Compound; System; Method; Remark; Overall activation barrier including desorption (largest uphill energy difference from any state to a later one) [eV]
α-cristobalite SiO₂(101) surface with 4.9 single silanols/nm²; etch step (*O)3SiCl + HCl(g) + H2O(g) → (*O)2SiCl2 + *OH + H2O(g) (HCl breaking the Si-O back bond, with H2O as the proton's relay), lateral cell size: 1.63 nm²; HSE06-D3(BJ)//r²SCAN+rVV10 with a ωB97M-V cluster correction; "r2SCAN+rVV10 missed its lab check on barriers; a better way to the gas may need less; a higher saddle may lie on the way; a lower path may exist; a proton is already shared or passed in the adsorbed state"; 2.28